LuCuO2 [R-3m, No. 166]; PBEsol, at the ground state's structure; estimated depth of Ce³⁺'s 5d level below the conduction band 0.30 eV